B1 silver chloride, (001) slab, 14.0 Å film
functional: DFT (PBE)
mean distance to the nearest neighbour: 2.781 Å
distance between the film's outermost nuclei: 11.35 Å
shortest distance between two atoms: 2.748 Å

cubic cadmium fluoride, (110) slab, 15.2 Å film
functional: DFT (PBEsol)
mean distance to the nearest neighbour: 2.296 Å
distance between the film's outermost nuclei: 13.39 Å
shortest distance between two atoms: 2.244 Å

Pd2GaSb (Pmn21), (100) surface, 5.6 Å film
functional: DFT (PBEsol)
mean distance to the nearest neighbour: 2.525 Å
distance between the film's outermost nuclei: 3.971 Å
shortest distance between two atoms: 2.476 Å

tetragonal CdZn₄Te₅ (I4̄m2, No. 119), (100) slab, 4.4 Å film
functional: DFT (PBE)
mean distance to the nearest neighbour: 2.621 Å
distance between the film's outermost nuclei: 2.837 Å
shortest distance between two atoms: 2.597 Å

CdSiS3 (P3m1), sheet, 1 layer
functional: PBE+D3(BJ)
mean distance to the nearest neighbour: 2.419 Å
height between the outermost atoms: 6.254 Å
lattice constant a: 3.460 Å

monoclinic InSe (C2/m), sheet, 2 layers
functional: PBE+D3(BJ)
mean distance to the nearest neighbour: 2.676 Å
height between the outermost atoms: 7.950 Å
mean spacing of the layers: 4.644 Å

orthorhombic CoCuSi₂ (Pmn2₁, No. 31), (010) slab, 15.6 Å film
functional: DFT (PBE)
mean distance to the nearest neighbour: 2.309 Å
distance between the film's outermost nuclei: 14.41 Å
shortest distance between two atoms: 2.248 Å

cubic ThTl₃ (Pm3̄m, No. 221), (111) slab, 5.5 Å film
functional: DFT (r2SCAN)
mean distance to the nearest neighbour: 3.117 Å
distance between the film's outermost nuclei: 3.102 Å
shortest distance between two atoms: 3.094 Å

monoclinic Sc₄AlInN₆ (C2/m, No. 12), (010) slab, 14.0 Å film
functional: DFT (r2SCAN)
mean distance to the nearest neighbour: 2.114 Å
distance between the film's outermost nuclei: 12.41 Å
shortest distance between two atoms: 1.951 Å

zircon-type hafnium silicate, (110) slab, 4.7 Å film
functional: DFT (PBEsol)
mean distance to the nearest neighbour: 1.728 Å
distance between the film's outermost nuclei: 4.223 Å
shortest distance between two atoms: 1.644 Å

trigonal MgHg₂S₂Se (P3m1, No. 156), (112̄0) slab, 4.3 Å film
functional: DFT (PBE)
mean distance to the nearest neighbour: 2.422 Å
distance between the film's outermost nuclei: 2.922 Å
shortest distance between two atoms: 2.362 Å

L12 trinickel silicide, (111) slab, 8.0 Å film
functional: DFT (PBEsol)
mean distance to the nearest neighbour: 2.418 Å
distance between the film's outermost nuclei: 5.957 Å
shortest distance between two atoms: 2.407 Å

PbBi (P21/m), (010) surface, 13.4 Å film
functional: DFT (PBEsol)
mean distance to the nearest neighbour: 3.188 Å
distance between the film's outermost nuclei: 11.29 Å
shortest distance between two atoms: 3.083 Å

orthorhombic GeSiO₄ (C222₁, No. 20), (110) slab, 5.0 Å film
functional: DFT (PBEsol)
mean distance to the nearest neighbour: 1.672 Å
distance between the film's outermost nuclei: 2.374 Å
shortest distance between two atoms: 1.637 Å

SbGaSe2Te (C2/m), sheet, 1 layer
functional: PBE+D3(BJ)
mean distance to the nearest neighbour: 2.698 Å
height between the outermost atoms: 6.956 Å
lattice constant a: 3.881 Å
lattice constant b: 6.886 Å

triclinic copper metavanadate, (100) slab, 13.3 Å film
functional: DFT-LDA
mean distance to the nearest neighbour: 1.721 Å
distance between the film's outermost nuclei: 12.11 Å
shortest distance between two atoms: 1.652 Å

L10 NiFe, (110) slab, 3.5 Å film
functional: DFT (PBEsol)
mean distance to the nearest neighbour: 2.393 Å
distance between the film's outermost nuclei: 1.689 Å
shortest distance between two atoms: 2.371 Å

WGeSi (Cm), (010) surface, 4.6 Å film
functional: DFT (PBEsol)
mean distance to the nearest neighbour: 2.532 Å
distance between the film's outermost nuclei: 3.597 Å
shortest distance between two atoms: 2.495 Å

anatase-type tin dioxide (I4₁/amd, No. 141), (110) slab, 5.7 Å film
functional: DFT (PBEsol)
mean distance to the nearest neighbour: 1.976 Å
distance between the film's outermost nuclei: 4.686 Å
shortest distance between two atoms: 1.942 Å

HfSe2 (P63/mmc), sheet, 4 layers
functional: PBE+D3(BJ)
mean distance to the nearest neighbour: 2.687 Å
height between the outermost atoms: 22.59 Å
mean spacing of the layers: 6.410 Å

orthorhombic Cu₂Zn (Cmcm, No. 63), (001) slab, 3.7 Å film
functional: DFT (PBEsol)
mean distance to the nearest neighbour: 2.493 Å
distance between the film's outermost nuclei: 1.923 Å
shortest distance between two atoms: 2.452 Å

MgZnO2 (Pmn21), (100) surface, 8.3 Å film
functional: DFT (PBE)
mean distance to the nearest neighbour: 1.943 Å
distance between the film's outermost nuclei: 6.626 Å
shortest distance between two atoms: 1.891 Å

monoclinic Ba₂LaSbO₆ (C2/m, No. 12), (010) slab, 9.1 Å film
functional: DFT (PBEsol)
mean distance to the nearest neighbour: 2.157 Å
distance between the film's outermost nuclei: 8.486 Å
shortest distance between two atoms: 1.941 Å

HfZrSi₂, (100)-oriented slab, about 11 Å thick (on the ordered crystal's own axes), with Ti for the outermost Zr
functional: DFT (PBE)
mean distance to the nearest neighbour: 2.602 Å
height between the outermost atoms: 9.027 Å
distance from a replaced site to the nearest atom of the rest of the film: 2.544 Å

α-RbC₂N₃, (100) slab, 8.6 Å film
functional: DFT (PBEsol)
mean distance to the nearest neighbour: 1.486 Å
distance between the film's outermost nuclei: 7.053 Å
shortest distance between two atoms: 1.177 Å

NiHg2CdPb2 (R-3m), (11-20) surface, 9.3 Å film
functional: DFT (PBEsol)
mean distance to the nearest neighbour: 2.687 Å
distance between the film's outermost nuclei: 7.752 Å
shortest distance between two atoms: 2.571 Å

rhombohedral Sn₂STe (R3̄m, No. 166), (112̄0) slab, 4.3 Å film
functional: DFT (PBEsol)
mean distance to the nearest neighbour: 2.696 Å
distance between the film's outermost nuclei: 2.069 Å
shortest distance between two atoms: 2.612 Å

NaBiSe2 (Fd-3m), (001) surface, 6.0 Å film
functional: DFT (PBE)
mean distance to the nearest neighbour: 2.811 Å
distance between the film's outermost nuclei: 3.296 Å
shortest distance between two atoms: 2.713 Å

alpha-MoSi2 (I4/mmm), (100) surface, 4.8 Å film
functional: DFT (PBEsol)
mean distance to the nearest neighbour: 2.535 Å
distance between the film's outermost nuclei: 3.017 Å
shortest distance between two atoms: 2.528 Å

ScRu, (110)-oriented slab, about 9 Å thick, with Al for the outermost Sc
functional: DFT (PBE)
mean distance to the nearest neighbour: 2.639 Å
height between the outermost atoms: 6.603 Å
distance from a replaced site to the nearest atom of the rest of the film: 2.602 Å

HfZrSeSTe₂, nanosheet
functional: DFT (PBEsol)
mean distance to the nearest neighbour: 2.672 Å
height between the outermost atoms: 3.746 Å
lattice constant a: 7.535 Å
lattice constant b: 13.01 Å
mean distance from Se to its 3 nearest neighbours: 2.669 Å
mean distance from S to its 3 nearest neighbours: 2.547 Å

CdHgSTe (P3m1), (11-20) surface, 8.7 Å film
functional: DFT (PBEsol)
mean distance to the nearest neighbour: 2.559 Å
distance between the film's outermost nuclei: 7.508 Å
shortest distance between two atoms: 2.459 Å